Computed values

rock salt lead selenide in Fm-3m, no. 225, Se-site C (CSe), at the chemical-potential limit giving the lowest formation energy, Δμ(C) = 0 eV, Δμ(Se) = -1.33 eV (elemental references) by r²SCAN+rVV10 with HSE06 band edges + a hydrogenic model with r²SCAN's band mass (remark: not checked against measurements) → formation energy with Fermi level at valence band top (charge 0) 4.86 eV, formation energy with Fermi level at valence band top (charge -1) 4.86 eV
reaction Ti(N(CH3)2)3Cp(NH)* → Ti(N(CH3)2)3(Cp)* + NH* on N/Ti-terminated TiN(100) by harmonic transition-state theory on rev-vdW-DF2 (remark: this method missed its lab check on barriers; a much lower path may exist) → log10 of the forward rate constant in s⁻¹ (200 °C) -4.0, log10 of the forward rate constant in s⁻¹ (300 °C) -0.5, log10 of the forward rate constant in s⁻¹ (400 °C) 2.1, log10 of the backward rate constant in s⁻¹ (300 °C, per site at unit coverages) 5.9
Yb substituting for Ga at the 180° domain wall on (21-30) in wurtzite GaN, an IDB* broken by a kink at every 2.5 cells, which steps forward by shifting these kinks along, carrying one defect of charge 0 on every 87 Å² of wall by LDA on r²SCAN+rVV10 geometries (remark: not checked against measurements) → binding energy to the wall (positive if they attract) 0.131 eV, size of its energy difference between the two domains 0.000 eV
Ir(111) surface, no adsorbates or surface termination groups, reaction OMe* → O* + CH3* (ligand's decomposition on a metal; following MeOH → OMe* + H), 1.02 nm² supercell by RPBE//r²SCAN+rVV10 (remark: not checked against measurements) → reaction energy -0.13 eV, reaction energy (to the product, at the best site found) -0.44 eV
NH adlayer on the Rh(100) surface, supercell area of 1.16 nm² by rev-vdW-DF2 (remark: the surface itself rearranges; lies above a mixture of thinner and denser layers in rev-vdW-DF2) → work function (10.3 per nm²) 3.08 eV, mean Bader charge per adsorbate (10.3 per nm²) -0.56 e
gaseous La(vinyl)3⁺, doublet, rearranged, cation of: trivinyllanthanum by ωB97X-D3(BJ) → Hirshfeld charge on the La atom 1.03 e, Hirshfeld spin population on the La atom 0.27
cubic AlN (aluminum nitride) in F-43m, no. 216, Ge_N at the (111) intrinsic stacking fault, charge state -1 by HSE06 on r²SCAN geometries (VASP) (remark: not checked against measurements; uncertain by about 0.02 eV from the potential step across the fault) → segregation energy (on the site nearest the fault plane, negative if bound, from the side of the polar fault on which the guest's energy is lower) 0.526 eV, segregation energy (on the lowest site near the fault, negative if bound, from the side of the polar fault on which the guest's energy is lower) 0.094 eV
the reaction AlH(N(CH3)3)* → Al(N(CH3)3)* + H* on Al-terminated Ni2Al3(10-11) by optB88-vdW//rev-vdW-DF2 (remark: the same calculation in rev-vdW-DF2 missed its lab check) → activation barrier from the adsorbed reactant 0.26 eV
F-covered amorphous SiO2 (4.1 F atoms/nm²), ligand transfer F* + Zn(CH3)2 → CH3* + ZnF(CH3), which hands CH3 to a top Si atom (originally bonded to 3 O and 1 F), 1.45 nm² supercell by ωB97M-V//r²SCAN+rVV10 with a CCSD(T) cluster correction (remark: not checked against measurements; one patch of a glass that a learned potential made; the surface is metastable, as it has a lower form) → adsorption energy before reaction (negative if bound) -0.40 eV, reaction energy (from the separated reactants to the separated products) 0.38 eV, reaction energy (from the separated reactants to the adsorbed products, before desorption) -0.08 eV, desorption energy of the gaseous product 0.46 eV
ZrF4(g) + 3 SiH3CH3(g) → ZrSi2(s) + SiF4(g) + 3 H2(g) + 3 CH4(g) by r²SCAN+rVV10//rev-vdW-DF2 (remark: this method missed its lab check, putting depositions too far uphill) → electronic reaction energy -2.13 eV, reaction free energy with each gas at 1 bar (200 °C) -3.18 eV, reaction free energy with each gas at 1 bar (300 °C) -3.41 eV, reaction free energy with each gas at 1 bar (400 °C) -3.64 eV
Ga3AlP4 in P-43m, interstitial Ru, an ordered alloy by G₀W₀@r²SCAN + r²SCAN relaxation energies (remark: a lower state may be missing; less sure for a partly filled d or f shell; a charge may not be stable; not converged with the cell's size; not checked against measurements) → transition level above valence band (-1/-2) 2.16 eV
CdF2(111), reaction Cd* + 2 F* + H(Me2amd)(g) → Cd vacancy + CdF(Me2amd)(g) + HF(g) (Me2amd = N,N'-dimethylacetamidinate) at a top Cd atom (originally bonded to 7 F), 1.50 nm² cell by ωB97M-V//r²SCAN+rVV10 (remark: r2SCAN+rVV10 missed its lab check on which materials etch) → overall reaction energy per atom removed 4.57 eV
amorphous Ga2O3, O atom (bonded to 3 Ga; 3.32 Å from the defect) at interstitial H (charge -1; as a hydroxyl; nearest metals Ga at 2.4 Å, Ga at 2.5 Å, Ga at 2.8 Å, Ga at 3.0 Å and Ga at 3.0 Å) by DFT-r2SCAN (remark: not checked against measurements; a learned potential made the glass; metals trap two of the electrons; includes a lasting rearrangement of the glass; without the cell's charged background, about 0.2 eV higher per unit of positive charge; with the core hole its sign may differ) → initial-state O 1s binding-energy shift (relative to its element's mean in the defect-free film) -0.24 eV, initial-state O 1s binding-energy shift (relative to the same atom without the defect) -0.34 eV
otherwise Cl-terminated Si(001)-(2×1), reaction GeH3SiH3(g) → GeH2SiH3* + H* (dissociative adsorption) at the two atoms of one dimer (bare Si and bare Si), cell area 2.36 nm² by transition-state theory on HSE06-D3(BJ)//r²SCAN+rVV10 with a ωB97M-V cluster correction (remark: r2SCAN+rVV10 missed its lab check on barriers) → log10 of the rate of crossing the barrier in s⁻¹ (from the gas at 1 Torr, per free site, 400 °C) 4.4, log10 of the rate of crossing the barrier in s⁻¹ (from the gas at 1 Torr, per free site, 600 °C) 3.8, log10 of the rate of crossing the barrier in s⁻¹ (from the gas at 1 Torr, per free site, 800 °C) 3.4, log10 of the rate of crossing the barrier in s⁻¹ (from the gas at 1 Torr, per free site, 1000 °C) 3.2, log10 of the rate constant of crossing the barrier in s⁻¹ (from the adsorbed state, 400 °C) 9.7, log10 of the rate constant of crossing the barrier in s⁻¹ (from the adsorbed state, 600 °C) 10.3
α-alumina, C–C defect pair (CAl–CO), charge 0, C1 symmetry, atom: the other of the defect's two C, with 1 C and 2 O as neighbours by DFT-r2SCAN → on-site force constant (stiffest axis, with all other atoms held) 70.6 eV/Å², on-site force constant (middle axis, with all other atoms held) 38.6 eV/Å², on-site force constant (softest axis, with all other atoms held) 20.2 eV/Å²
amorphous Si2N2O with 1.7 × 10¹⁴ NH2/cm², 3.4 × 10¹⁴ OH/cm² and 3.4 × 10¹⁴ NH/cm², etch step (*N)(*O)2SiF + HF(g) → (*N)(*O)SiF2 + *OH (HF breaking the Si-O back bond), Si with F at 1.59 Å, O at 1.62 and 1.62 Å and N at 1.70 Å in the initial state, 1.62 Å bond ruptured, 1.18 nm² per cell by transition-state theory on rev-vdW-DF2//r²SCAN+rVV10 (remark: r2SCAN+rVV10 missed its lab check on barriers; a higher saddle may lie on the way; its edge-sharing tetrahedra may be unusually reactive; one patch of a glass that a learned potential made; one site of one small amorphous model; the surface is metastable, as it has a lower form) → log10 of the rate of crossing the barrier in s⁻¹ (from the gas at 1 Torr, per free site, 250 °C) -0.4, log10 of the rate of crossing the barrier in s⁻¹ (from the gas at 1 Torr, per free site, 600 °C) 0.8, log10 of the rate constant of crossing the barrier in s⁻¹ (from the adsorbed state, 25 °C) -5.2, log10 of the rate constant of crossing the barrier in s⁻¹ (from the adsorbed state, 250 °C) 2.5, log10 of the rate constant of crossing the barrier in s⁻¹ (from the adsorbed state, 600 °C) 6.7
β-Si3N4(0001) with NH2 and NH coverages of 6.0 and 6.0 nm⁻², band of the Hf-N stretch of N bonded to two C and Hf (mixed with the skeletal bend at N bonded to two C and Hf; one mode per cell) at the reacting site after the step N-Hf(NH2)(NMe2)2* + NH3 → N-Hf(NH2)2(NMe2)* + HNMe2 (earlier: Hf(NMe2)4 binds at N-H and loses NMe2 as HNMe2, then NH3 replaces the grafted group's NMe2 with NH2, releasing HNMe2), 1.5 nm² surface cell by r²SCAN+rVV10 (remark: the product may have lower forms) → mean length of the stretching bonds 2.064 Å, Cartesian force constant between the bond's two atoms (along the bond) 14.7 eV/Å²
dissociation step *SiH2(CH3)2 → *SiH2CH3 + *CH3 on the (111) facet of Ni by harmonic transition-state theory on optB88-vdW//rev-vdW-DF2 (remark: the same calculation in rev-vdW-DF2 missed its lab check on barriers; the path may rise further; it probably has a faster way to split; only an estimate, as no saddle converged; further bonds break past the saddle) → log10 of the forward rate constant in s⁻¹ (200 °C) 11.6, log10 of the forward rate constant in s⁻¹ (300 °C) 11.7, log10 of the forward rate constant in s⁻¹ (400 °C) 11.7, log10 of the backward rate constant in s⁻¹ (300 °C, per site at unit coverages) 2.7, log10 of the reaction probability per collision from the gas (300 °C) -0.3
hydroxylated monoclinic HfO2(001) slab carrying 7.6 bridging OH groups per square nanometer, band of the O-H stretch of hydrogen-bonded OH bonded to two Hf (the 3rd highest in wavenumber of 3 such; one mode per cell) at the reacting site before the step O-H* + (O)2HfCl2* → (O)3HfCl* + HCl (earlier: HfCl4 binds at O-H and loses Cl as HCl, then the grafted group loses Cl as HCl to another O-H; one surface proton had also moved), 1.1 nm² surface cell by r²SCAN+rVV10 → mean length of the stretching bonds 1.001 Å, Cartesian force constant between the bond's two atoms (along the bond) 31.9 eV/Å², hydrogen-bond length from H to O 1.66 Å
ordered Hf0.5Zr0.5O2 in Pc, no. 7, Ta–O defect pair (Ta_Hf–O_i), polar orthorhombic phase, Hf and Zr in alternate (001) planes, charge -2, spin 1/2, about C1 symmetry, nucleus: O with 1 Ta at 2.03 Å, 1 Hf at 2.12 Å and 1 Zr at 2.18 Å, 2.03 Å from the atom with the most spin by DFT-HSE06 → principal ¹⁷O hyperfine value (smallest in size) 5.18 MHz, principal ¹⁷O hyperfine value (middle in size) 5.46 MHz, principal ¹⁷O hyperfine value (largest in size) -9.38 MHz, core-polarization part of the isotropic ¹⁷O hyperfine coupling 2.76 MHz
amorphous In-Ga-Zn oxide (In:Ga:Zn = 10:1:1), H atom (neighbours Ga at 1.61 Å (which has 3 O); nearest O at 2.68 and 2.79 Å) at an O vacancy holding one H (charge 0; as H on metal; the missing O was bonded to 2 In and 1 Ga; nearest metals Ga at 2.1 Å, In at 2.4 Å, In at 2.8 Å, In at 3.2 Å and In at 3.5 Å) by LAK on r²SCAN geometries (remark: not checked against measurements; a learned potential made the glass; it may ionize in a larger cell; this form is never the stable one in HSE06) → isotropic ¹H hyperfine coupling 27.3 MHz, principal ¹H hyperfine value (smallest in size) 25.7 MHz, principal ¹H hyperfine value (middle in size) 26.3 MHz, principal ¹H hyperfine value (largest in size) 30.0 MHz
Ru(0001) surface with a 1/4 ML p(2×2) oxygen adlayer in hcp hollow sites, Br atom (in Br3Ti; bonded to Ti, and to Ru of the surface) of reacted TiBr4 (split into Br3Ti (on O and Ru) and Br (on Ru)), surface concentration Γ = 0.99 nm⁻² by r²SCAN+rVV10 (remark: other products may be lower) → bond length Br-Ti 2.45 Å, bond length Br-Ru (to the surface) 2.59 Å, height above the adsorbate-free surface's top heavy atom 1.4 Å
Ag atom migration along the coincidence-matched Cu(111)/TiN(111) heterointerface with N-terminated TiN, lattices matched 4:3 by surface cells, in-plane rotation 30°, TiN lattice strained to fit by -2.4% and -2.4% by DFT-r2SCAN (remark: this method missed its lab check; an idealized interface) → segregation energy from its most stable site in bulk Cu (negative if bound) -0.01 eV
GaN (gallium nitride), Mn–P defect pair (MnGa–PN), net charge +1, electron spin 3/2, roughly Cs local symmetry by PBEsol on HSE06 geometries → net spin on all the Ga atoms 0.14 electrons, net spin on all the Mn atoms 2.68 electrons, net spin on all the N atoms 0.23 electrons, net spin on all the P atoms -0.06 electrons
hexagonal NbN (niobium nitride) in P-6m2, no. 187, Fe diffusing interstitially by DFT-r2SCAN (remark: not checked against measurements) → migration barrier (in all three dimensions) 3.19 eV, solution energy at the highest saddle (against bulk Fe) 9.94 eV
gaseous PO2Cl, name: chlorodioxophosphorus by binary-encounter-Bethe (BEB) theory on Hartree-Fock orbitals with an ωB97M-V threshold (remark: this method missed its lab check) → peak total electron-impact ionization cross section 7.40 Å²
cerium-doped ZrO2 in the polar Pca2_1 phase, Ce on 12.5% of cation sites, (001) thin film, in-plane biaxial strain -2%, one Zr28Ce4O64 quasirandom supercell, homogeneous ferroelectric switching along the polar/spacer layer-exchange path by r²SCAN+rVV10 → mean travel of the anions relative to the cations 0.553 Å, effective charge of an anion over its travel -2.03 e
reaction Al(CH3)2(Cp)* → Al(CH3)2* + (Cp)* on Al/Rh-terminated RhAl(110) by harmonic transition-state theory on RPBE//rev-vdW-DF2 (remark: an adsorbate's ring lies on the surface, and has nearly left its metal; only an estimate, as no saddle converged) → log10 of the forward rate constant in s⁻¹ (200 °C) 12.6, log10 of the forward rate constant in s⁻¹ (300 °C) 12.8, log10 of the forward rate constant in s⁻¹ (400 °C) 13.0
amorphous mixed oxide of indium, gallium and zinc in the atomic proportions 1:3:2, O atom (of a hydroxyl; neighbours Zn at 1.96 Å (which has 5 O), Zn at 2.03 Å (4 O), In at 2.56 Å (4 O); H at 0.974 Å; 0.97 Å from the defect) at interstitial H (charge -1; as a hydroxyl; nearest metals Zn at 2.4 Å, Zn at 2.4 Å, Zn at 2.4 Å, Ga at 2.6 Å and In at 2.7 Å) by HSE06 on r²SCAN geometries (remark: such values missed their lab check; a learned potential made the glass; metals trap two of the electrons, and in HSE06 such forms are almost never as stable as charge +1; includes a lasting rearrangement of the glass) → quadrupole coupling C_Q of ¹⁷O -6.35 MHz, field-gradient asymmetry η 0.67
hexagonal boron nitride, Be–N defect pair (BeB–NB), defect charge 0, Cs point symmetry, lattice constants taken from experiment by DFT-r2SCAN → mean distance from N to 2 N neighbours (for the defect's N) 1.366 Å, net spin moment 1 μB
interstitial carbon close to the interface of Al2O3 with the (0001) face of 4H-SiC, Al2O3/4H-SiC(0001) Si-face interface 1, 3.1 Å into the amorphous Al2O3, neighbours 1 Al, 2 O at q = +2 and 4 Al at q = -4 by TASK (remark: one site in one model; a metastable level in HSE06; its depth differs with its charge; the same calculation in HSE06 missed its lab check) → transition level above valence band of 4H-SiC (+2/+1) 0.72 eV, transition level above valence band of 4H-SiC (+1/0) 0.43 eV
near-interface Si dangling bond with one Ge and two Si back-bonds at SiO2-covered Si0.75Ge0.25(110) strained to Si, 0.8 Å into the Si0.75Ge0.25 from interface 2, total charge 0, reaction: Si• + HF → Si-F + H by DFT-HSE06 (remark: one path at one site in one model; not checked against measurements) → reaction energy from separated reactants to separated products 0.65 eV